## wz-AlN:In,Lu with 8.33% In and 8.33% Lu as percentages of all cation sites, stress-free, Al40In4Lu4N48 SQS supercell, one configuration
DFT-HSE06 results
static dielectric tensor component ε11 = ε22 at constant strain (3 ∥ c): 8.43
εzz (static, z ∥ c) at constant strain: 10.13

## *SiBrI → *SiBr + *I on t-WSi2(112) (tetragonal phase, Si-terminated)
harmonic transition-state theory on optB88-vdW//rev-vdW-DF2 results
remark: the same calculation in rev-vdW-DF2 missed its lab check on barriers; the saddle is mainly another motion than the bond's breaking
log10 k_fwd (s⁻¹) at 200 °C: 11.5
log10 k_fwd (s⁻¹) at 300 °C: 11.6
log10 k_fwd (s⁻¹) at 400 °C: 11.7
log10 of the site-normalized backward rate constant in s⁻¹ at unit coverages, 300 °C: 9.1

## 3-atom nickel nucleus on the clean distorted cubic TaN(100) surface, most favorable adsorption geometry found, cluster unreacted with the surface
RPBE results
remark: the same calculation in r2SCAN+rVV10 missed its lab check; a soft, vacancy-free slab, unlike the real crystal
island binding energy per atom with respect to well-separated adatoms (> 0 if bound): 0.44 eV
energy to remove one atom from the cluster as an isolated adatom: 0.68 eV
energy per metal atom referenced to the bulk phase of the metal: 0.97 eV
average binding energy per atom of the supported cluster, free-atom reference (positive = bound): 3.17 eV

## Si site occupied by Y in a stack of amorphous SiO2 between two Ru(0001) contacts with an extra 1.1 O per nm², z = 2.6 Å from the electrode's outer plane, interface 1, 4 O coordination, 10.5×10¹³ cm⁻²
DFT-r2SCAN results
remark: one site in one model; another form of the defect shifts it differently; only its sign was checked against measurements
electron Schottky barrier shift (positive if the effective work function rises): 0.61 eV

## bare α-Al2O3(0001) slab, ordered monolayer of the carboxylic acid C11H5F17O2 (R-COOH → RCOO* + H*, R = 1H,1H,2H,2H-perfluorodecyl, H* on a surface anion)
r2SCAN+rVV10 on rev-vdW-DF2 geometries results
remark: not checked against measurements; a small difference, which magnifies errors; at one density or more, a surface atom has sunk, which raises the work function, and another form may be as low
differential reaction energy per molecule from 2.04 to 2.56 molecules/nm² (negative = favorable): -2.3 eV

## conversion of adsorbed MoOCl4 and adsorbed aluminum into adsorbed MoOCl3 and adsorbed AlCl on Mo(110)
r2SCAN+rVV10//rev-vdW-DF2 results
remark: the same calculation in rev-vdW-DF2 missed its lab check; the barrier may be too low, as DFT didn't follow the whole path; no saddle was found on the path
energy of the highest point on the proposed path relative to the reactants adsorbed separately: 0.19 eV

## zinc-blende gallium phosphide in F-43m, No. 216, As interstitial (As_i), using elemental reference phases for the atomic chemical potentials
r2SCAN with HSE06 band edges results
remark: a lower state may be missing; not checked against measurements
ΔHf (EF = E_VBM + Eg/2): 4.34 eV
defect charge state q (EF at midgap): 0.00 e

## H2O2-induced oxidation in water of the Si–Ge linkage in a Si(GeH3)2F–GeH3 cluster representing SiGe, explicit solvation by 3 extra waters, 1 molar etchant, oxidation in more than one elementary step
LC-ωPBE-D3(BJ)/SMD//B3LYP-D4 results
remark: this method missed its lab check
reactant-complex free energy at 25 °C, referenced to the free reactants: 28.5 kJ mol⁻¹
G_rel of the intermediate (adduct, 25 °C, separated reactants as reference): 56.5 kJ mol⁻¹
free energy of the second transition state (formation of the Ge-O bond with cleavage of the Si-Ge and O-O bonds) with respect to the isolated reactants at 25 °C: 108.3 kJ mol⁻¹
ΔG(separated reactants → product complex) at 25 °C: -415.6 kJ mol⁻¹